r2SCAN+rVV10//rev-vdW-DF2 gives NH2* → NH* + H* over Ru(0001) with a NH precoverage of 9.8 per nm² (slab cell with a surface area of 1.02 nm²) (remark: the same calculation in rev-vdW-DF2 missed its lab check on clean surfaces' barriers; the layer rearranges into a higher form than its reference, and a lower one may exist; the barrier may be too high, as the path starts above the reactants' lowest state) an intrinsic activation energy of the surface step, from the adsorbed reactant of 1.15 eV.
rev-vdW-DF2 predicts that CHCCHCHCHO* dissociation to CHCCHCHCO* + H* at the (110) surface of molybdenum (remark: this method missed its lab check) has an intrinsic activation energy of the surface step, from the adsorbed reactant of 0.28 eV and an ETS − E(gas-phase reactant) of -5.94 eV.